Q: What does r2SCAN+rVV10 give for RhNiMgIn (Pmmm) (remark: doubtful: the cell and its end members may not have kept one structure)?
A: The alloy formation enthalpy from the P4/mmm parent compounds RhNiMg$_{2}$ and RhNiIn$_{2}$ is -83.83 meV per atom.